Simulation summary

We ran PBEsol on Na2H2OS (Pm) and found that its calculated smallest direct gap is 3.113 eV.
We ran PET-MAD-S 1.6 (machine-learned potential) on HfZrN2F2 (#115) and found that its lowest optical phonon at the zone centre (negative if imaginary) is 83.48 cm⁻¹.
When Hf3Zr2C5 (R-3m) (+5.4% shear strain between [0001] and [1-100]) is calculated with PET-OMat-S (machine-learned potential), the energy relative to the unstrained cell is 20.75 meV/atom and the shear stress is 9.859 GPa.
When WTiV2Si4 (Pmm2) (-2.25% biaxial strain in the (100) plane, other dimensions held) is calculated with PBEsol (remark: doubtful), the energy relative to the unstrained cell is 18.95 meV/atom.
When CaPb3 (#221) is calculated with r²SCAN, the lowest optical phonon at the zone centre (negative if imaginary) is 10.92 cm⁻¹.
We ran optB88-vdW on B5AlSb6 (#156) and found that its volume is 20.7 Å³ per atom.
When Sc2InN3 (#164) is calculated with MACE-MPA-0 (machine-learned potential), the volume is 12.0 Å³ per atom.
We ran PBEsol on Mg2AsI (#160) and found that its formation energy is -0.64 eV per atom.